r²SCAN run on H7 K4 O18 P4 Ru2 [P2₁/c] finished: occupation n_3p per K atom = 6.0, potassium 3p band centre (filled states only, valence band top at zero) = -13.35 eV, occupation n_4d per Ru atom = 6.4, ruthenium 4d band centre (filled states only, valence band top at zero) = -2.95 eV, occupation n_1s per H atom = 0.4, hydrogen 1s band centre (filled states only, valence band top at zero) = -9.36 eV